Calculated properties

HSE12s predicts that NiWF6 in R-3, rhombohedral has a volume of 13.7 Å³/atom.